Computed values

Task: estimate the DFT-HSE06 result for a (10-11) thin film of aluminium (thickness ≈ 11 Å, In substituted for the outermost Al).
Answer: density of states within about 0.2 eV of the Fermi energy 0.421 states/eV per atom

Q: What does AM05 give for Sn substituting for Si (site 1 of 6) in GeSi6C [Pmm2] (1 in 48)?
A: The density of states within about 0.4 eV of the Fermi energy is 0.092 states/eV per atom.